Computed values

According to rev-vdW-DF2, MgLi2SnTe4 in I-4 has an E_f of -0.66 eV/atom.